When AlWO4 in C2/m (temperature: 300) is calculated with Boltzmann equation in the hybrid HSE06, the HSE06-BTE ⟨κ_l⟩ at 300 K is 32.32 W/mK, the lattice thermal conductivity along the least conductive direction at 300 K (BTE, HSE06) is 18.34 W/mK, the κ_L anisotropy (max/min) at 300 K from the HSE06 phonon BTE is 2.45, the mean relative phonon linewidth at 300 K (BTE, HSE06) is 0.90 % and the relative coherence contribution to the lattice thermal conductivity at 300 K (BTE, HSE06) is 2.00 %.